Simulation summary

| Crystal | Symmetry | System | Theory | Remark | Result |
|---|---|---|---|---|---|
| La6GeBi2Te3 | C2/m | neutral Ge-on-Bi antisite, 36-atom cell, from the pure elements | r2SCAN meta-GGA | - | defect formation enthalpy ΔH$_f$ 0.3 eV |
| Bi1 F1 S1 | - | 2D form | MS0 | doubtful | valence band maximum below the vacuum level 7.2 eV |
| Bi4 S1 Y5 | I4/m, no. 87 | (110) slab, 13.6-Å-thick slab | HSEsol | - | WF 3.8 eV |
| Al4 Rh3 | R$\bar{3}$m, no. 166 | neutral Al vacancy (13-fold site), supercell of 28 atoms | r²SCAN+SOC | - | electronic DOS in a window of about ±0.4 eV centered on the Fermi energy 0.424 states/eV per atom |
| Cd4Mg3ZnO8 | P1 | - | DFT (PBEsol) | - | mean atomic volume 14 Å³ per atom |
| ZrTi3Pd4In2Sb2 | C2 | - | r2SCAN meta-GGA | - | mean atomic volume 20 Å³ per atom |
| BaTiPt | P4/nmm | (101) surface, 11.6 Å film | r²SCAN+SOC | - | electronic DOS in a window of about ±0.2 eV centered on the Fermi energy 1.205 states/eV per atom |
| Al1 Cu7 Ni6 | Amm2, no. 38 | Ni-site Au (site 6 of 6), doped with 16.7% gold | DFT (PBEsol) | - | electronic DOS in a window of about ±0.4 eV centered on the Fermi energy 0.877 states/eV per atom; spin polarisation near the Fermi level -8.64 %; max. atomic spin moment m$_s$ 0.197 μ_B |